| crystal | space group | system | method | remark | result |
|---|---|---|---|---|---|
| Sr2HfZrO6 | I4/m, no. 87 | - | r2SCAN meta-GGA | - | ρ 6.51 g cm⁻³; energy relative to competing phases 8 meV per atom; E_coh per atom 6.88 eV per atom |
| LiMgAgZn | F-43m, no. 216 | - | r2SCAN meta-GGA | - | ρ 5.15 g cm⁻³; energy relative to competing phases 66 meV per atom; E_coh per atom 2.05 eV per atom; DOS at E_F 0.28 per eV per atom |
| cesium tetratellurite | R3m, no. 160 | - | r2SCAN meta-GGA | - | magnetization M 0.00 Bohr magnetons per atom |
| InAlTe2 | R3m, no. 160 | - | a calculation of effective masses (r2SCAN on HSE06+D3's structure, without spin-orbit coupling) | - | avg. m_h* 0.30 mₑ; DOS effective mass of electrons m_de 0.68 mₑ; effective electron mass m_n* in the direction of lowest mass 0.27 mₑ; effective electron mass m_n* in the direction of largest mass 0.33 mₑ; vertical energy gap from the conduction band edge to the next band up 1.20 eV; density of states effective mass of holes m_dh 0.48 mₑ |
| RbAuCrO4 | Cmcm, no. 63 | - | HSE06 hybrid DFT | - | calculated energy gap 2.19 eV |
| AgGaSiSe4 | I-4, no. 82 | - | HSE06 hybrid DFT | - | calculated minimum vertical gap between the valence and conduction bands 2.89 eV |
| Na3Cu3As2 | R-3m, no. 166 | - | r2SCAN meta-GGA | - | magnetization M 0.00 Bohr magnetons per atom |
| Li2TlCu2Te3 | P-4m2 | no spin | r2SCAN meta-GGA | - | ρ 6.29 g cm⁻³; E_coh per atom 2.97 eV per atom; DOS at E_F 0.393 per eV per atom |
| TlAlF4 | Cmcm | - | HSE06 hybrid DFT | without LO-TO splitting | top zone-centre optical mode 639 cm⁻¹ |
| uranium oxytetrafluoride | I4/m, no. 87 | - | r2SCAN+D4 | - | ρ 6.07 g cm⁻³ |
| Mg2InSbO6 | R3, no. 146 | - | r2SCAN meta-GGA | - | highest hole effective mass in any crystal direction 4.88 mₑ; energy separation between the highest and second-highest valence bands at the VBM k-point 0.18 eV; minimum interband spacing to the next-higher band over near-edge electron states 3.86 eV; minimum energy spacing between the highest and second-highest valence bands near the band edge 0.02 eV; energy of the lowest opposite-spin conduction state above the conduction band minimum 0.00 eV; splitting between the spin-up and spin-down valence band maxima 0.00 eV |
| PbSn2Br6 | C2/m, no. 12 | - | r2SCAN+rVV10 | - | magnetization M 0.00 Bohr magnetons per atom |
| strontium thioaluminate | I422, no. 97 | gap: HSE06 | the Bethe-Salpeter equation (on r2SCAN's bands, from HSE06's gap) | - | first bright exciton energy (based on the HSE06 gap) 4.80 eV |
| Re3BeAlSi4 | I4mm, no. 107 | - | r2SCAN meta-GGA | - | ρ 10.28 g cm⁻³; E_coh per atom 5.85 eV per atom; DOS at E_F 0.02 per eV per atom |
| NaRhO2 | R-3m | temperature: 300, grain: 20 | Boltzmann equation in PET-MAD, on a structure that the potential relaxed and DFT didn't | - | coherence (tunnelling) conductivity normalised to total κ_L at 300 K (BTE, MLIP force constants) 0.0 %; 4ph share of the total scattering rate of heat-carrying phonons at 300 K (phonon BTE with an ML potential) 10 %; mean free path above which phonons carry half of the heat at 300 K (Boltzmann transport, machine-learned potential) 67.6 nm; orientationally averaged lattice thermal conductivity κ_lat with grain-boundary scattering (d = 20 nm, T = 300 K, ML potential, BTE) 10.61 W m⁻¹ K⁻¹ |
| AcSbTe3S | P4/nmm, no. 129 | - | r2SCAN+rVV10 | - | ρ 7.05 g cm⁻³; energy relative to competing phases 55 meV per atom; E_coh per atom 3.88 eV per atom; DOS at E_F 0.26 per eV per atom |